Q: What does B3LYP-D4/C-PCM with no outer waters give for [NbOF<sub>5</sub>]²⁻(aq) (oct., spin mult. 1)?
A: The shortest bond length from Nb to F is 1.970 Å, the longest bond length from Nb to F is 2.097 Å and the bond length from Nb to oxo is 1.761 Å.